Computed values

At the RPBE on r2SCAN geometries level, Li-for-W substitution in amorphous Ni55W45 (mean value over the sites sampled) (remark: the same calculation in r2SCAN missed its lab check; a learned potential made the glass; only 1 site gave a value; sites were chosen for an easy hop of the host's atom) shows an E_a(vacancy hop) − E_a(W self-hop), from barrier difference minus vacancy binding of -0.82 eV.